* CH2C(CH2)NH adsorbed on the Hf/N termination of HfN(100): rev-vdW-DF2 shortest bond from adsorbate C to surface Hf 2.38 Å, shortest bond from adsorbate N to surface Hf 2.28 Å, C-H bond length within the adsorbate 1.10 Å, longest C-C bond length within the adsorbate 1.46 Å, C-N bond length within the adsorbate 1.37 Å, N-H bond length within the adsorbate 1.03 Å